At the LDA level, T2-Al2MgC2 (space group No. 164) shows an enthalpy of formation of -0.1 eV per atom.
According to HSE, trigonal Sn2Pt3Ti3Si (space group No. 156) has a calculated direct band gap of 1.818 eV.
At the HSE level, cubic Ni4LuY3Sb4 (space group No. 215) shows a calculated bandgap of 0.4 eV.
According to LDA, rhombohedral SnCdPb2Te4 (space group No. 166) has an enthalpy of formation of -0.3 eV per atom.